Simulation summary

According to DFT (LDA), HfSnO4 (Cmmm) (+1.6% biaxial strain in the (100) plane, other dimensions held) has a hole mass (harmonic mean over directions) of 1.676 m_e, an energy relative to the unstrained cell of 10.73 meV/atom and a mean in-plane stress, positive in tension of 8.906 GPa. At the DFT (PBEsol) level, YLuO₃ (P3m1) (+3% (0001) biaxial strain, out-of-plane dimension fixed) shows a hole mass (harmonic mean over directions) of 0.877 m_e.